DFT results

crystal & space group & system & experiment & method & remark & result \\
\hline
(110) CuNb3 surface & P4/nmm & - & - & DFT-r2SCAN & - & vacuum work function 4.53 eV \\
Hf6Sc2N7 & Fm-3m & - & - & DFT (LDA) & - & cell volume per atom 11.8 A^3/atom \\
HfAg2O3 & P6_3/mcm & - & - & DFT-r2SCAN & - & magnetic moment per atom 0.00 μ_B/atom \\
PdPr4O7 & C2/m & - & - & r2SCAN+rVV10 & or more & maximum eigenvalue of the hole effective-mass tensor 50 mₑ \\
Fe2NiO4 & Imma & - & - & DFT-r2SCAN & - & cell volume per atom 10.3 A^3/atom \\
BaB2O4 & C2/c & - & - & DFT-HSE06 & - & calculated Eg (direct) 6.53 eV \\
Mo3CsSe3 & P6_3/m & - & density 6.15 g/cm³ (X-ray density) & r2SCAN+rVV10 & - & volumetric mass density 6.15 g cm⁻³; formation energy with respect to competing phases -60 meV/atom; E_coh 4.70 eV atom⁻¹ \\
SnHgLi2Te4 & I-4 & - & - & DFT-r2SCAN & - & magnetic moment per atom 0.00 μ_B/atom \\
Ag2MgNd2 & P4/mbm & face: (0 0 1) & - & r2SCAN, with faces that a learned potential relaxed and DFT didn't & - & energy of formation of a 5 nm nanocrystal based on surface slabs optimised with an ML potential instead of DFT -0.044 eV atom⁻¹ \\
Mg17Hg12 & I-43m & (321) surface & - & DFT-r2SCAN & perhaps lowered by a distortion & surface energy per unit area 0.65 J/m^2 \\
RbKSe & F-43m & - & - & DFT-r2SCAN & - & volumetric mass density 2.76 g cm⁻³; formation energy with respect to competing phases 20 meV/atom; E_coh 2.65 eV atom⁻¹ \\
orthorhombic SiS2 & - & B on the Si site & - & the study of a defect (r2SCAN+rVV10, against HSE06's band edges) & - & E_f(defect) at EF = (EV + EC)/2 for the most favorable chemical potentials 0.71 eV \\
(110) CoW2 surface & P4_2/mnm & - & - & DFT-r2SCAN & - & surface energy per unit area 3.37 J/m^2 \\
Ni5Al2O8 & Immm & (101) surface & - & r2SCAN+U & - & surface energy per unit area 2.15 J/m^2 \\
Pd8Y2Si3As2 & Cmce & - & - & DFT-r2SCAN & - & compression modulus 138 GPa \\
MoGd2O6 & I4_1/acd & - & - & DFT-r2SCAN & - & magnetic moment per atom 0.00 μ_B/atom \\
In5Pt3 & P4/nmm & neutral Pt-site vacancy & - & DFT-r2SCAN & - & change in total supercell magnetisation on introducing a vacancy 0.00 Bohr magnetons \\
Mg3SiTe & P6_3mc & H interstitial & - & the study of a defect (r2SCAN+rVV10, against HSE06's band edges) & - & E_f(defect) at EF = (EV + EC)/2 for the most favorable chemical potentials 1.43 eV \\
Ta3Sm2NdO12 & C2/c & - & - & DFT-HSE06 & 4f levels left out & calculated Eg 5.66 eV \\
Ca8PbCu7F32 & P1 & - & - & r2SCAN+U & - & shear modulus G 33 GPa; modulus of elasticity 87 GPa \\
Ir8Fe & I4/mmm & - & - & DFT-r2SCAN & - & shear modulus G 204 GPa; modulus of elasticity 511 GPa \\
K3NbTeS3 & Pnma & - & - & r2SCAN+rVV10 & - & compression modulus 17 GPa \\
Hf2B3 & Cmcm & - & - & DFT-r2SCAN & - & compression modulus 231 GPa \\
W2O3(PO4)2 & Pnma & - & - & r2SCAN+U & - & volumetric mass density 5.14 g cm⁻³; formation energy with respect to competing phases 22 meV/atom \\
In2TlF7 & C2/m & - & - & DFT-HSE06 & - & calculated Eg 4.92 eV \\
(11-22) CoMg3 surface & P6_3cm & - & - & DFT-r2SCAN & - & surface energy per unit area 0.95 J/m^2 \\
ReW3C4 & Pmm2 & - & - & DFT-r2SCAN & - & calculated Eg 0.00 eV \\
Pb31TeSe32 & Cm & - & - & HSEsol & - & calculated Eg 0.53 eV \\
Al3MgGeN5 & Cmc2_1 & - & - & HSEsol & - & magnetic moment per atom 0.00 μ_B/atom \\
ScMo2N3 & R32 & (11-20) surface & - & DFT-r2SCAN & - & surface energy per unit area 2.60 J/m^2 \\
AlScO3 & P6_3cm & - & AlScO3 (perovskite, Pnma): density 4.28 g/cm³ & DFT-r2SCAN & - & volumetric mass density 3.89 g cm⁻³; formation energy with respect to competing phases 12 meV/atom; E_coh 6.80 eV atom⁻¹ \\
Sc2Ca2O5 & Pnma & N on the O site & - & r2SCAN, against HSE06's band edges & - & donor ionisation energy (EC − ED) 3.93 eV; acceptor ionization energy ΔEA from the valence band edge 1.96 eV; N defect level depth (deepest level) 1.96 eV \\